formula & system & method & remark & result \\
\hline
polar orthorhombic (Pca21) Hf0.5Zr0.5O2 with La on 6.25% of the cation sites, Si on 3.12% of the cation sites and compensating vacancies on 1.56% of the O sites & stress-free, one quasi-random Zr15Hf14La2SiO63 cell, lowest unconstrained path found for polarization reversal in 32 formula units & r2SCAN meta-GGA & not checked against measurements & switching barrier 16.5 meV per formula unit \\
polar Pca2₁ phase of HfO$_2$ with 3.12 cat.% Mg and compensating vacancies on 1.56% of O sites & (111)-oriented film at +3% epitaxial strain, biaxial, one Hf$_{31}$MgO$_{63}$ special quasirandom structure, uniform switching through the Pbcm phase, oxygen ions passing through the cation planes & DFT-LDA & not checked against measurements & switching barrier 172.3 meV per formula unit; energy of the reversed state relative to the start, with the dopants left in place -2.6 meV per formula unit; spontaneous polarization (half the charge switched along c) 72.3 μC/cm² \\
polar Pca2₁ phase of ZrO$_2$ with 18.8 cat.% Sb and compensating vacancies on 4.69% of O sites & zero stress, single Zr$_{26}$Sb$_6$O$_{61}$ SQS, homogeneous polarization switching via Pbcm, O ions crossing the cation planes & r2SCAN meta-GGA & not checked against measurements & switching barrier 161.3 meV per formula unit; energy of the reversed state relative to the start, with the dopants left in place 57.2 meV per formula unit; spontaneous polarization (half the charge switched along c) 74.3 μC/cm² \\
polar orthorhombic (Pca21) HfO2 with Y on 12.5% of the cation sites and F on 6.25% of the anion sites & stress-free, one quasi-random Hf28Y4O60F4 cell, uniform polarization reversal with the polar and spacer layers swapping roles & r2SCAN+rVV10 & not checked against measurements; another path to the same state is lower & switching barrier 116.2 meV per formula unit \\
polar Pca2₁ phase of Hf$_{0.5}$Zr$_{0.5}$O$_2$ with 6.25 cat.% Mn and compensating vacancies on 3.12% of O sites & zero stress, single Hf$_{15}$Zr$_{15}$Mn$_2$O$_{62}$ SQS, homogeneous polarization switching via Pbcm, O ions crossing the cation planes & r2SCAN+rVV10 & not checked against measurements & switching barrier 138.7 meV per formula unit; energy of the reversed state relative to the start, with the dopants left in place 1.6 meV per formula unit; spontaneous polarization (half the charge switched along c) 64.2 μC/cm² \\
polar orthorhombic (Pca21) Hf0.5Zr0.5O2 with Mg on 3.12% of the cation sites and compensating vacancies on 1.56% of the O sites & (111) film at 0% biaxial strain, one quasi-random Zr16Hf15MgO63 cell, uniform polarization reversal with the polar and spacer layers swapping roles & r2SCAN meta-GGA & not checked against measurements & switching barrier 56.4 meV per formula unit; energy of the reversed state relative to the start, with the dopants left in place 17.7 meV per formula unit; spontaneous polarization (half the charge switched along c) 48.2 μC/cm² \\
polar orthorhombic (Pca21) Hf$_{0.5}$Zr$_{0.5}$O$_2$ with Si on 6.25% of the cation sites & zero stress, single Hf$_{15}$Zr$_{15}$Si$_2$O$_{64}$ SQS, homogeneous polarization switching via Pbcm, O ions crossing the cation planes & DFT (PBEsol) & not checked against measurements & switching barrier 181.7 meV per formula unit; energy of the reversed state relative to the start, with the dopants left in place -2.0 meV per formula unit; spontaneous polarization (half the charge switched along c) 80.0 μC/cm² \\
wurtzite ZnO alloyed with Mg at 66.7% of the cation sites & (0001)-oriented film at -2% epitaxial strain, biaxial, one Mg$_{32}$Zn$_{16}$O$_{48}$ special quasirandom structure, uniform switching through the hexagonal layered (h-BN-type) phase & HSE06 on r2SCAN+rVV10 geometries & not checked against measurements & switching barrier 302.8 meV per formula unit \\
polar orthorhombic (Pca21) HfO2 with N on 3.12% of the anion sites and compensating vacancies on 1.56% of the O sites & stress-free, Hf32O61N2 cell, uniform polarization reversal with the polar and spacer layers swapping roles & DFT (PBEsol) & not checked against measurements; another path to the same state is lower & switching barrier 111.4 meV per formula unit \\
Ca-Si co-doped wurtzite AlN with 8.33% Ca and 8.33% Si on the cation sites & (0001) film, +3% biaxial strain, one Al$_{40}$Ca$_4$Si$_4$N$_{48}$ SQS, lowest-barrier unconstrained switching path found, 48 f.u. & DFT (PBEsol) & not checked against measurements & switching barrier 65.3 meV per formula unit \\
polar orthorhombic (space group No. 29) HfO$_2$ with Si on 3.12% of cation sites and uncompensated V_O on 3.12% of the O sublattice & zero stress, single Hf$_{31}$SiO$_{62}$ SQS cell, homogeneous polarization switching with polar and spacer layers interchanged & r2SCAN+rVV10 & not checked against measurements & switching barrier 71.6 meV per formula unit; energy of the reversed state relative to the start, with the dopants left in place 36.3 meV per formula unit; spontaneous polarization (half the charge switched along c) 49.6 μC/cm² \\
polar orthorhombic (Pca21) Hf$_{0.5}$Zr$_{0.5}$O$_2$ with Ge on 6.25% of the cation sites & (001) film, +2% biaxial strain, one Hf$_{15}$Zr$_{15}$Ge$_2$O$_{64}$ SQS, lowest-barrier unconstrained switching path found, 32 f.u. & DFT-LDA & not checked against measurements; the path passes a structure below both polar states; its saddle is one of uniform reversal & switching barrier 2.6 meV per formula unit \\